Computed values

formula, case, functional, remark, result
amorphous In-Ga-Zn oxide (In:Ga:Zn = 5:1:3), "In atom (bonded to 5 O; to 6 O without the defect; 3.37 Å from the defect) at an O vacancy holding two H (charge +2; as one H on metal and a hydroxyl; the missing O was bonded to 2 In and 1 Zn; nearest metals In at 2.0 Å, In at 2.1 Å, Zn at 2.3 Å, In at 3.2 Å and Zn at 3.3 Å)", DFT (r2SCAN), "such values missed their lab check, which had only other elements; a learned potential made the glass", indium-115 quadrupolar coupling C_Q 145 MHz; asymmetry parameter η of the electric field gradient tensor 0.22
amorphous In-Ga-Zn-O (In:Ga:Zn = 1:1:4), "In atom (bonded to 4 O; to 5 O without the defect; 2.50 Å from the defect) at an O vacancy holding one H (charge +1; as H on metal; the missing O was bonded to 1 In, 1 Ga and 2 Zn; nearest metals Ga at 1.9 Å, Zn at 2.0 Å, In at 2.5 Å, Zn at 2.6 Å and Zn at 3.3 Å)", HSE06 on r2SCAN geometries, "such values missed their lab check, which had only other elements; a learned potential made the glass", indium-115 quadrupolar coupling C_Q -225 MHz